r2SCAN+rVV10 run on TiTaTe4 in C2/m finished: d_NN(Ti–Te) = 2.77 angstrom, d_NN(Ta–Te) = 2.78 angstrom
r2SCAN+rVV10 run on C15H15Cl2N3O4 in P-1 finished: d_NN(H–N) = 1.01 angstrom, d_NN(C–H) = 1.08 angstrom, d_NN(C–O) = 1.22 angstrom, d_NN(C–N) = 1.32 angstrom, nearest-neighbour spacing d(C–C) = 1.38 angstrom, d_NN(C–Cl) = 1.73 angstrom
r²SCAN run on Sc2Ti4In3C3 in C2/c finished: d_NN(Ti–C) = 2.12 angstrom, d_NN(Sc–C) = 2.29 angstrom, nearest-neighbour spacing d(In–In) = 2.99 angstrom
r²SCAN run on Hf2Ti3Ir in P63/mmc finished: d_NN(Ti–Ir) = 2.61 angstrom, d_NN(Hf–Ti) = 3.02 angstrom
r²SCAN run on TiCrMn2 in P4/mmm finished: d_NN(Cr–Mn) = 2.61 angstrom, d_NN(Ti–Mn) = 2.69 angstrom
r²SCAN run on CaAuSi in P63/mmc finished: d_NN(Au–Si) = 2.45 angstrom, d_NN(Ca–Au) = 3.23 angstrom
r²SCAN run on ScCoNiGa in F-43m finished: d_NN(Co–Ga) = 2.60 angstrom, d_NN(Sc–Ni) = 2.60 angstrom
r2SCAN+rVV10 run on Ga(NH3)3F3 in P21/c finished: d_NN(N–H) = 1.02 angstrom, d_NN(H–F) = 1.82 angstrom, d_NN(Ga–F) = 1.90 angstrom
r2SCAN+U run on Cu2CoF6 in C2/m finished: d_NN(Cu–F) = 1.87 angstrom, d_NN(Co–F) = 1.97 angstrom
r²SCAN run on MgRh2As in P4/mmm finished: d_NN(Mg–Rh) = 2.66 angstrom, d_NN(Rh–As) = 2.66 angstrom
r2SCAN+rVV10 run on Tl3YPu2Te6 in C2/m finished: d_NN(Y–Te) = 3.09 angstrom, d_NN(Pu–Te) = 3.14 angstrom, d_NN(Tl–Te) = 3.43 angstrom
r²SCAN run on ScFe2 in Fd-3m finished: nearest-neighbour spacing d(Fe–Fe) = 2.49 angstrom, d_NN(Sc–Fe) = 2.92 angstrom